Calculated properties

PBEsol ΔSCF on r²SCAN+rVV10 geometries gives a surface O atom (bonded to Si, and to V of the adsorbate; 0.4 Å below the adsorbate-free surface's top heavy atom) beside the adsorbed product of the step O-VO(OiPr)2* + H2O → O-VO(OH)(OiPr)* + iPrOH (earlier: VO(OiPr)3 binds at O-H and loses OiPr as iPrOH) on α-cristobalite SiO2 (101) with silanol number αOH = 4.9 nm⁻² (single silanols) (surface coverage 0.61 nm⁻²) (remark: its lab check passed, but had no case like this; the product may have lower forms) a core-level O 1s binding energy (from the vacuum level of the adsorbate-free surface, calibrated to one measured line) of 537.22 eV and a core-level O 1s binding-energy shift (relative to the substrate's own line) of -0.72 eV.